Calculated properties

Pt2AgAuGa4 (Pm) by r2SCAN → volume per atom 16.7 Å³/atom
Al2In2ScN5 (R3m, no. 160), R3m ordering, 10% unlike pairs by PET-OMat-S (machine-learned potential) → relative energy vs. the R3m ordering with 20% heteroatomic pairs -5.131 meV per atom
Bi2GaZr3Hf3 (P-62m, no. 189) by MACE-MPA-0 (machine-learned potential) → G_Hill 53.44 GPa, aggregate Young's modulus Y (VRH) 136.9 GPa, elastic constant C11 174.2 GPa, elastic constant C12 82.59 GPa, elastic constant C13 73.87 GPa, elastic constant C33 136.1 GPa
Co9Zr2Hf (R-3m, no. 166), -1% (0001) biaxial strain by r2SCAN → εzz (z normal to the (0001) plane) 0.728 %
SeOH2 (Pca21), at 3 GPa by rev-vdW-DF2 (remark: doubtful) → mh* (harmonic average over directions) 1.419 m0
Mg6MnO8 (Fm-3m) by HSE06 → maximum site-projected spin moment 2.978 Bohr magnetons
CrTa2Se4 (C2/m), on the lattice of HfTa2Se4 by r2SCAN → DOS near EF (about ±0.2 eV) 0.448 states/eV per atom, electron spin polarization in an energy window around EF 45.06 %, maximum site-projected spin moment 3.675 Bohr magnetons
Y6Ga2CN (P4/mmm) by LDA → volume per atom 21.0 Å³/atom
Pb2Sn2S3Te (Cm) by HSE06 → strong-absorption onset (α = 10 μm⁻¹) 0.634 eV, reflectance (589 nm) 55.80 %, n at 589 nm 5.623, k (589 nm) 2.651, n at 193 nm 1.044, k (193 nm) 1.869
B8 BeSe, external pressure of 8 GPa by HSE06 → effective mass of electrons 0.38 m0
Al2Ga6Se5S3 (P3m1, no. 156), external pressure of 4 GPa by vdW-DF → calculated bandgap 1.00 eV
Li7Rh (Fm-3m, no. 225), [001]–[110] shear strain: +2.25% by SCAN+rVV10 → DOS near EF (about ±0.2 eV) 0.377 states/eV per atom, strain energy 1.379 meV per atom, stress in shear 0.479 GPa
InAgOS (P2_1/c, no. 14), fixed AgGaOS cell by PBEsol → strong-absorption onset (α = 10 μm⁻¹) 2.470 eV, reflectance (589 nm) 24.28 %, n at 589 nm 2.905, k (589 nm) 0.314, n at 193 nm 1.799, k (193 nm) 1.435
CdRb2GeTe4 (I-42m, no. 121), fixed Cs2CdGeTe4 cell by r2SCAN → effective mass of electrons 0.45 m0
Au4MgP2 (P4_2/mnm, no. 136) by r2SCAN → enthalpy of formation -0.05 eV per atom
L12 FePd3 (Pm-3m) by HSE06 → volume per atom 14.5 Å³/atom